Simulation summary

When a Be_{B} center in Sr3B2S6 (space group C2/c) is calculated with r²SCAN with HSE06 band edges, the charge-state transition level (0/−1) referenced to the VBM is 0.90 eV and the charge-state transition level (0/−1) under the CBM is 2.40 eV.
When Ba(BF4)(PF6) (space group P-62m) is calculated with r2SCAN meta-GGA, the average volume per atom is 15 Å³/atom.
We ran r²SCAN with HSE06 band edges on a V_{As} center in α-Mg3As2 (site 8a at 0 0 0, in the growth that favours it most) and found that its E_form (EF at midgap) is 1.35 eV.
When the Al_{Hf}-S_{O} complex in monoclinic HfO2 (space group P2_1/c) is calculated with HSE06 hybrid DFT (remark: a level of Al_Hf–S_O may be missing), the metastable charge-state transition level (+4/+3) referenced to the VBM is 0.17 eV, the metastable charge-state transition level (+4/+3) under the CBM is 5.52 eV, the metastable charge-state transition level (+3/+2) referenced to the VBM is 3.48 eV, the metastable charge-state transition level (+3/+2) under the CBM is 2.21 eV, the metastable charge-state transition level (+2/+1) referenced to the VBM is 1.61 eV and the metastable charge-state transition level (+2/+1) under the CBM is 4.08 eV.
We ran r²SCAN+U on a learned potential's paths on Ba vacancy diffusion in BaMo(PO4)2 (space group P-1) (ion charge: 2, path: the easiest) and found that its E_mig is 1.72 eV.
When a random alloy of Al2.5Bi1.5C3 (space group R-3m) is calculated with r2SCAN meta-GGA (remark: The cell didn't keep the structure that is given, since its atoms moved up to 2.0 Å from their sites and it was strained by 6%, so its values are those of a distorted form), the avg. interatomic distance for bonded Al–C pairs is 2.23 Å and the avg. interatomic distance for bonded Bi–C pairs is 2.76 Å.
When a randomly mixed alloy of Mo0.744W0.256S2 (space group R3m) is calculated with HSE06 hybrid DFT, the computed bandgap energy is 1.5 eV.
We ran r2SCAN meta-GGA on the (10-11) surface of KTe3O6F (space group R-3) (ending in O over Te2O2F) and found that its surface energy per unit area is 0.5 J/m^2.